Simulation summary

CuAuSn in I4/mmm, No. 139, +1% biaxial strain in the (001) plane / HSE / density of electronic states g(E) within roughly 0.2 eV on either side of the Fermi level: 0.250 states/eV per atom / E_strained − E_unstrained: 1.790 meV/atom / average in-plane stress (tensile positive): 1.549 GPa
Ni₂In₃ in P-3m1, No. 164, +2.4% uniaxial strain along [0001], other dimensions held / r²SCAN / density of electronic states g(E) within roughly 0.2 eV on either side of the Fermi level: 0.312 states/eV per atom / applied uniaxial stress (σ > 0 for tension): 4.650 GPa
Hf3AlP in Cmcm / GGA-PBEsol / density of electronic states g(E) within roughly 0.2 eV on either side of the Fermi level: 0.674 states/eV per atom / G_VRH: 54.03 GPa / VRH Young's modulus: 141.9 GPa / Poisson's ratio (Voigt–Reuss–Hill average): 0.313 / longitudinal wave velocity of the polycrystalline aggregate: 4.407 km/s / polycrystalline transverse sound velocity: 2.300 km/s
ordered Ta₂In₀.₅Ga₀.₅ in C2/m, No. 12 / LDA (remark: doubtful: the average over energy may be far from the value at the Fermi level itself, and can even change the other way) / density of electronic states g(E) within roughly 0.2 eV on either side of the Fermi level: 0.819 states/eV per atom